First-principles data

FeRuBi₂O₆ (space group R3, rhombohedral); PBE (remark: not the ground state); a-axis length 5.663 Å; unit-cell edge length c 13.86 Å